{"compound": "low-density non-crystalline InGaZnO4 (mass density 4.75 g/cm³)", "system": "O atom (bonded to 2 In, 1 Ga and 1 Zn; 3.12 Å from the defect) at interstitial H (charge +1; as a hydroxyl; nearest metals Zn at 2.5 Å, In at 2.6 Å, Ga at 2.6 Å, Zn at 2.6 Å and Zn at 2.8 Å)", "method": "LAK on r2SCAN geometries", "remark": "such values missed their lab check; a learned potential made the glass; includes a lasting rearrangement of the glass", "quadrupole coupling C_Q of ¹⁷O [MHz]": 2.93}